Computed values

[r2SCAN+rVV10] H-covered GaAs(110) at a coverage of 1.5 H atoms/nm², starting from the clean surface, 1.35 nm² surface cell (remark: from a provisional projection): mean H-Ga ICOHP (added H bonded to 1 Ga) = -5.86 eV, mean H-Ga bond order ICOBI (added H bonded to 1 Ga) = 0.91